Calculated properties

ordered Hg₀.₅Zn₀.₅S₀.₂₅Se₀.₇₅ (Pm)
functional: SevenNet-l3i5 (machine-learned potential)
formation enthalpy: -0.43 eV/atom

RbSnBr₂I (P4/mmm)
functional: PBE+D3(BJ)
formation enthalpy: -1.31 eV/atom

TiN (titanium(III) nitride) (P6₃/mmc)
functional: SCAN
remark: doubtful: it includes the strain energy of another functional's geometry
formation enthalpy: -1.87 eV/atom
measured: TiN (NaCl type, Fm-3m): formation enthalpy = -1.74 eV/atom (298 K)

ordered Mg₀.₂₅Cd₀.₇₅S₀.₅Se₀.₅ (P3m1)
functional: PBE+D3(BJ)
remark: doubtful: it includes the strain energy of another functional's geometry
formation enthalpy: -0.80 eV/atom

NbSTe (R3m)
functional: PET-OMAD-S (machine-learned potential)
formation enthalpy: -0.80 eV/atom

Mg₃Ti₂O₇ (Cmc2₁)
functional: r²SCAN
formation enthalpy: -3.18 eV/atom

Pb₂TiSnO₆ (P4/mmm)
functional: r²SCAN
formation enthalpy: -2.07 eV/atom

B4N3P (Imm2)
functional: LDA
remark: doubtful: it includes the strain energy of another functional's geometry
formation enthalpy: -0.84 eV/atom

NbSnO₄ (P2/c)
functional: PBEsol
formation enthalpy: -2.21 eV/atom

TaW (Cmmm)
functional: r²SCAN
remark: doubtful: it includes the strain energy of another functional's geometry
formation enthalpy: -0.05 eV/atom

CsNaCrF₆ (Imma)
functional: PBE+U
formation enthalpy: -2.88 eV/atom

CoGe (cobalt monogermanide) (P6₃/mmc)
functional: LDA
formation enthalpy: -0.27 eV/atom